Simulation summary

When acetylacetone (enol) adsorbed on methylated amorphous SiO2 (a model of SiOCH), with 2.8 Si-CH3 and 1.4 OH per nm² (1.45 nm² cell) is calculated with ωB97M-V//r2SCAN+rVV10 (remark: not checked against measurements; one patch of a glass that a learned potential made; the slab may have a lower form), the molecular adsorption energy (negative if bound) is -0.87 eV.
We ran ωB97M-V//r2SCAN+rVV10 on tetraisopropoxohafnium adsorbed on a full inhibitor layer of acetic acid (bound by AcOH + NH2* → C2H3O2* + NH3; 4.3 per nm²) on non-crystalline Si₃N₄ with 4.3 surface NH₂ and 4.3 surface NH per square nanometer (1.16 nm² periodic slab model) (remark: not checked against measurements; crowded by its periodic images; one patch of a glass that a learned potential made; the slab has a lower form) and found that its molecular adsorption energy (negative if bound) is -1.29 eV.
When tricarbonyl(trimethylenemethane)ruthenium adsorbed on amorphous Al2O3 with 7.2 F per nm² (1.11 nm² cell) is calculated with r2SCAN+rVV10 (remark: not checked against measurements; one patch of a glass that a learned potential made; the slab has a lower form), the molecular adsorption energy (negative if bound) is -1.11 eV.
We ran r2SCAN+rVV10 on tetrakis(dimethylamido)hafnium adsorbed on a full inhibitor layer of pivalic acid (bound by tBuCOOH + OH* → C5H9O2* + H2O; 3.3 per nm²) on amorphous HfO₂ surface with an OH density of 6.7 nm⁻² (1.19 nm² periodic slab model) (remark: not checked against measurements; one patch of a glass that a learned potential made) and found that its molecular adsorption energy (negative if bound) is -0.64 eV.
When (ethylcyclopentadienyl)(pyrrolyl)ruthenium adsorbed on a full inhibitor layer of (dimethylamino)trimethylsilane (bound by SiMe3(NMe2) → SiC5H14N* + ½ H2; 1.9 per nm²) on clean ruthenium (0001) surface (1.57 nm² periodic slab model) is calculated with optB88-vdW//r2SCAN+rVV10 (remark: not checked against measurements), the molecular adsorption energy (negative if bound) is -0.83 eV.
We ran rev-vdW-DF2//r2SCAN+rVV10 on bis(cyclopentadienyl)ruthenium adsorbed on a full inhibitor layer of acetic acid (bound by AcOH → C2H3O2* + ½ H2; 5.6 per nm²) on bare TiN(100) (1.78 nm² cell) (remark: not checked against measurements) and found that its molecular adsorption energy (negative if bound) is -0.41 eV.
When bis(cyclopentadienyl)dihydridomolybdenum adsorbed on a full inhibitor layer of acetic acid (bound by AcOH → C2H3O* + O* + ½ H2; 3.9 per nm²), less one molecule per cell, on clean molybdenum (110) surface (1.54 nm² periodic slab model) is calculated with rev-vdW-DF2//r2SCAN+rVV10 (remark: not checked against measurements), the molecular adsorption energy (negative if bound) is -0.99 eV.
When bis(ethylcyclopentadienyl)ruthenium adsorbed on a full inhibitor layer of pivalic acid (bound by tBuCOOH → C5H9O2* + ½ H2; 3.4 per nm²), less one molecule per cell, on clean copper (111) surface (1.48 nm² periodic slab model) is calculated with rev-vdW-DF2//r2SCAN+rVV10 (remark: not checked against measurements; the inhibitors move aside, over an unknown barrier), the molecular adsorption energy (negative if bound) is -0.39 eV.
When bis(ethylcyclopentadienyl)ruthenium adsorbed on a full inhibitor layer of bis(dimethylamino)dimethylsilane (bound by SiMe2(NMe2)2 → SiC4H12N* + C2H6N*; 1.3 per nm²) on clean tungsten (110) surface (1.48 nm² periodic slab model) is calculated with optB88-vdW//r2SCAN+rVV10 (remark: not checked against measurements), the molecular adsorption energy (negative if bound) is -0.90 eV.